Calculated properties

r2SCAN+rVV10 gives the band of the Si-O stretch of OH bonded to Hf and Si (one mode per cell) at the reacting site after the step Hf-O-H* + TiCl4 → Hf-O-TiCl3* + HCl (earlier: HfCl4 binds at O-H and loses Cl as HCl, then H2O replaces the grafted group's Cl with OH, releasing HCl (three times)) on alpha-cristobalite SiO2 (101) surface carrying 4.9 × 10¹⁴ single silanols/cm² (cell area 1.6 nm²) (remark: not checked against measurements; the product may have lower forms; less sure, as it couples to atoms that were held) an integrated IR absorption intensity per cell, polarised along the surface normal of 0.5 km/mol.